Simulation summary

Calculations on Zr₂PbBaO₆ (R3) with r²SCANh (remark: doubtful: it includes the strain energy of another functional's geometry) yield an alloy formation enthalpy from the R3̄ parent compounds PbZrO₃ and BaZrO₃ of 3.793 meV per atom.